Computed values

1. TiFeO<sub>3</sub> [P-1], plane: (0 0 1), along: 1 1 0: r2SCAN+U τ<sub>ideal</sub> 1.5 GPa, shear strain at maximum shear stress 3 %